Computed values

| Formula | Symmetry | measured | Functional | Result |
|---|---|---|---|---|
| Si1 Ti3 | #86 | - | DFT-r2SCAN | shear modulus 72 GPa; Young's modulus 183 GPa |
| rock-salt LiBr | - | bulk modulus 23.83 GPa (rock salt, 300 K, isothermal, from single-crystal elastic constants, ultrasonic pulse) | the RPA on the bulk modulus (on r2SCAN's orbitals) | bulk modulus by the RPA 30 GPa |
| F2 Fe1 Nb1 Ni1 O4 | #6 | - | r2SCAN+U | volume 11.2 Å³/atom |
| Co1 Ge1 Sn1 | #64 | - | DFT-r2SCAN | formation energy 0.12 eV/atom |
| K1 N1 Ni1 | #131 | - | the learned potential PET-OMATPES, at its own relaxed structure and not DFT's | volume in a learned potential, at its own relaxed structure 17.95 Å³ per atom; formation energy in a learned potential, at its own relaxed structures 0.004 eV per atom; energy above rivals in a learned potential, at its own relaxed structures 154 meV per atom |
| BiRuTaO7 | P21 | - | r2SCAN+rVV10 | largest atomic moment 1.34 μB; magnetisation 0.00 T; size of the spin polarisation at Fermi level 0.00 %; lead of parallel spins over the best other order -99 meV per magnetic atom |
| monoclinic TlGaSe2 | #15 | - | r2SCAN+rVV10 | bulk modulus 33 GPa |
| Al2 Sn1 Te1 | #122 | - | r2SCAN+rVV10 | net magnetic moment 0.00 μB/atom |